DFT results

polar α-In2Se3-type monolayer Al2Se3 covered with a monolayer of WS2, √3×√3 polar layer rotated 30° and strained to the 2×2 WS2 lattice, with its polarization and tetrahedrally coordinated side toward the overlayer by rev-vdW-DF2 (remark: not checked against measurements) → conduction band minimum of WS2 relative to the vacuum level below the polar layer -5.750 eV